DFT results

When a (001)-oriented surface of palladium monosilicide in No. 62 (MnP-type structure, axes b < a < c, 18.4 Å slab, relaxed in the 1×1 cell, cut between atomic planes 0.89 Å apart, with Si outermost on both sides) is calculated with DFT-r2SCAN, the work function Φ is 4.7 eV.
When a (111)-oriented surface of hafnium mononitride in No. 225 (15.7 Å slab, with a stepped cut in a cell of 3.20 × 5.54 Å) is calculated with DFT-r2SCAN (remark: r2SCAN probably overstates the clean faces' magnetism), the work function Φ is 4.8 eV. As measured, HfN (Fm-3m) has a work function of 3.7 eV.
When a (3-1-20)-oriented surface of cobalt metal in No. 194 (unreconstructed, terrace ending in a close pair of planes, vicinal to (10-10), lowest-energy edge termination in PBEsol, whose least coordinated atom is Co with 7 neighbours) is calculated with LDA on rescaled PBEsol geometries (remark: not checked against measurements), the work function Φ is 4.8 eV. In experiments on Co (hcp, P63/mmc), the work function is 5 eV.
We ran DFT-r2SCAN on (100) cleavage with H occupying interstitial sites on the fracture plane in molybdenum in No. 229 (2.52 H per nm² or 1 per 4 primitive cells of the plane, neutral cell, cut between atomic planes 1.58 Å apart, with H on the relaxed surface after cleaving) (remark: r2SCAN probably overstates the clean faces' magnetism) and found that its work function Φ (of the face with H) is 4.3 eV.
We ran DFT-r2SCAN on a (11-20)-oriented surface of rhenium in No. 194 (16.5 Å slab, relaxed in the 1×1 cell, cut between atomic planes 1.38 Å apart) (remark: in r2SCAN the structure is unstable, or nearly so, even before it's strained) and found that its work function Φ is 4.5 eV. Measurements on Re (hcp, P63/mmc) find a work function of 5 eV (photoelectric).